[r2SCAN] triclinic Hf2In4O12Sn [P1]: ΔE_f = -2.5 eV atom⁻¹